Simulation summary

The reaction Mo(CO)6 → Mo(CO)5* + CO* at a full inhibitor layer of acetic acid (bound by AcOH → C2H3O* + O* + ½ H2; 3.9 per nm²) on bare Mo(110) (1.54 nm² cell, gas at 10 Pa) was studied in transition-state theory on optB88-vdW//r²SCAN+rVV10 (remark: not checked against measurements; from a constrained structure, not a true saddle; other bonds change too; with estimated vibrations), where its log10 of the site-normalized net reaction rate in s⁻¹ at 150 °C, with competing channels neglected equals -11.4, its log10 of the site-normalized net reaction rate in s⁻¹ at 250 °C, with competing channels neglected equals -9.9 and its log10 of the site-normalized net reaction rate in s⁻¹ at 350 °C, with competing channels neglected equals -8.9.

Within transition-state theory on optB88-vdW//r²SCAN+rVV10, the reaction C5HF6O2* + H2 → Hhfac + H* at a full inhibitor layer of hexafluoroacetylacetone (enol) (bound by Hhfac → C5HO2F6* + ½ H2; 2.8 per nm²) on bare TiN(100) surface (1.78 nm² supercell, gas pressure 10 Pa) (remark: r2SCAN+rVV10 missed its lab check on layers' densities and losses; a higher saddle may lie on the way; an unconfirmed saddle; an upper limit; its electronic state is in doubt; other bonds change too; the loss may only thin the layer) is found to have a log10 of the site-normalized net reaction rate in s⁻¹ at 150 °C, with competing channels neglected of -24.0, a log10 of the site-normalized net reaction rate in s⁻¹ at 250 °C, with competing channels neglected of -17.6, a log10 of the site-normalized net reaction rate in s⁻¹ at 350 °C, with competing channels neglected of -13.3 and a log10 of the site-normalized net reaction rate in s⁻¹ at 450 °C, with competing channels neglected of -10.2.

The reaction O-[C3H9Si]* + Ru(EtCp)2 → O-Ru(EtCp)* + [C3H9Si]EtCp (Ru(EtCp)2 = bis(ethylcyclopentadienyl)ruthenium) at a full inhibitor layer of (dimethylamino)trimethylsilane (bound by SiMe3(NMe2) + H* → SiC3H9* + C2H7N; 2.5 per nm²) on disordered RuO2 layer on Ru(0001), with 3.8 OH per nm² (a model of ruthenium's native oxide) (1.57 nm² cell, gas at 10 Pa) was studied in transition-state theory on r²SCAN+rVV10 (remark: not checked against measurements; from a constrained structure, not a true saddle; one patch of a glass that a learned potential made; the final products' energy is unknown; with estimated vibrations), where its log10 of the site-normalized net reaction rate in s⁻¹ at 150 °C, with competing channels neglected equals -44.8, its log10 of the site-normalized net reaction rate in s⁻¹ at 250 °C, with competing channels neglected equals -36.4 and its log10 of the site-normalized net reaction rate in s⁻¹ at 350 °C, with competing channels neglected equals -30.7.

The reaction [C4H9S]* + HfCpCl3 → Cl* + [C4H9S]Hf(C5H5)Cl2 (HfCpCl3 = trichloro(cyclopentadienyl)hafnium) at a full inhibitor layer of butanethiol (bound by BuSH + OH* → C4H9S* + H2O; 3.3 per nm²), less one molecule per cell, on amorphous HfO2 film surface with an areal OH density of 6.7/nm² (1.19 nm² supercell, gas pressure 10 Pa) was studied in transition-state theory on HSE06-D3(BJ)//r²SCAN+rVV10 (remark: not checked against measurements; an unconfirmed saddle; one patch of a glass that a learned potential made; with estimated vibrations), where its log10 of the site-normalized net reaction rate in s⁻¹ at 150 °C, with competing channels neglected equals -9.3, its log10 of the site-normalized net reaction rate in s⁻¹ at 250 °C, with competing channels neglected equals -3.8 and its log10 of the site-normalized net reaction rate in s⁻¹ at 350 °C, with competing channels neglected equals -0.8.

The reaction [C6H5O]* + MoCl5 → Cl* + [C6H5O]MoCl4 at a full inhibitor layer of phenol (bound by phenol + OH* → C6H5O* + H2O; 4.1 per nm²), less one molecule per cell, on amorphous SiO2 film surface with an areal OH density of 4.1/nm² (1.45 nm² supercell, gas pressure 10 Pa) was studied in transition-state theory on r²SCAN+rVV10 (remark: not checked against measurements; an unconfirmed saddle; one patch of a glass that a learned potential made; the slab has a lower form; with estimated vibrations), where its log10 of the site-normalized net reaction rate in s⁻¹ at 250 °C, with competing channels neglected equals -9.4, its log10 of the site-normalized net reaction rate in s⁻¹ at 400 °C, with competing channels neglected equals -7.6 and its log10 of the site-normalized net reaction rate in s⁻¹ at 550 °C, with competing channels neglected equals -6.5.

Within transition-state theory on r²SCAN+rVV10, the reaction O-H* + Ru(EtCp)2 → O-Ru(EtCp)* + EtCpH (Ru(EtCp)2 = bis(ethylcyclopentadienyl)ruthenium) at a full inhibitor layer of (dimethylamino)trimethylsilane (bound by SiMe3(NMe2) + H* → SiC3H9* + C2H7N; 2.8 per nm²), less one molecule per cell, on OH-terminated wurtzite ZnO(0001) with a bridging hydroxyl density of 5.6 nm⁻² (1.44 nm² supercell, gas pressure 10 Pa) (remark: not checked against measurements; an unconfirmed saddle; the polar slab has an unscreened field; the separated products may be too high; with estimated vibrations) is found to have a log10 of the site-normalized net reaction rate in s⁻¹ at 150 °C, with competing channels neglected of -17.4, a log10 of the site-normalized net reaction rate in s⁻¹ at 250 °C, with competing channels neglected of -14.4 and a log10 of the site-normalized net reaction rate in s⁻¹ at 350 °C, with competing channels neglected of -12.3.

The reaction Ru(tmm)(CO)3 → C7H5O3Ru* + H* (by C-H scission; Ru(tmm)(CO)3 = tricarbonyl(trimethylenemethane)ruthenium) at a full inhibitor layer of FC6H4NH2 (bound by FC6H4NH2 → C6H5NF* + ½ H2; 2.5 per nm²), less one molecule per cell, on Ru(0001) (clean surface) (1.57 nm² supercell, gas pressure 10 Pa) was studied in transition-state theory on rev-vdW-DF2//r²SCAN+rVV10 (remark: not checked against measurements; from a constrained structure, not a true saddle; the rate leaves out the wait in a deeper state, so may be far too fast; the top may be a constrained point on the way into the layer; with estimated vibrations), where its log10 of the site-normalized net reaction rate in s⁻¹ at 150 °C, with competing channels neglected equals -4.9, its log10 of the site-normalized net reaction rate in s⁻¹ at 250 °C, with competing channels neglected equals -4.3 and its log10 of the site-normalized net reaction rate in s⁻¹ at 350 °C, with competing channels neglected equals -3.8.

The reaction O-[C3H9Si]* + InMe3 → O-InMe2* + [C3H9Si]Me (InMe3 = trimethylindium) at a full inhibitor layer of (dimethylamino)trimethylsilane (bound by SiMe3(NMe2) + H* → SiC3H9* + C2H7N; 2.7 per nm²), less one molecule per cell, on amorphous Al2O3 film surface with an areal OH density of 7.2/nm² (1.11 nm² supercell, gas pressure 10 Pa) was studied in transition-state theory on optB88-vdW//r²SCAN+rVV10 (remark: not checked against measurements; one patch of a glass that a learned potential made; the slab has a lower form; with estimated vibrations), where its log10 of the site-normalized net reaction rate in s⁻¹ at 150 °C, with competing channels neglected equals -25.1, its log10 of the site-normalized net reaction rate in s⁻¹ at 250 °C, with competing channels neglected equals -20.5 and its log10 of the site-normalized net reaction rate in s⁻¹ at 350 °C, with competing channels neglected equals -17.6.